First-principles data

| compound | symmetry | system | functional | remark | ionization energy [eV] |
|---|---|---|---|---|---|
| zinc-blende indium(III) nitride | - | (110) surface, 5.4 Å thick film | TPSS | - | 5.05 |
| TiSSe | P6₃mc, hexagonal | nanosheet, 2-layer-thick film | PBE+D3(BJ) | doubtful | 6.18 |
| HInO₂ | Pmn2₁, orthorhombic | (100) surface, 9.9 Å thick film | r2SCAN | - | 6.78 |
| InBPSb | P3m1, trigonal | (112̄0) surface, 3.9 Å thick film | HSE06@PBE | - | 5.47 |